Simulation summary

slab model of the orthorhombic Pca21 Hf0.5Zr0.5O2 (001) surface (free-standing, 6 cation layers), polar axis c, Hf and Zr in alternate planes, with 2 NH3 taken up on each face per 26 Å² cell, faces named by its polarization as cut by r2SCAN+rVV10 (remark: not checked against measurements; the film left that phase as it relaxed, and what it became depends on the search) => surface excess stress per side of the slab, parallel to the 5.04 Å cell axis (negative if compressive) -10.21 N/m, excess in-plane normal force per unit width per face perpendicular to the 5.04 Å cell edge (positive in tension) -6.26 N/m, magnitude of the excess shear stress per face along the 5.04 Å cell edge 0.37 N/m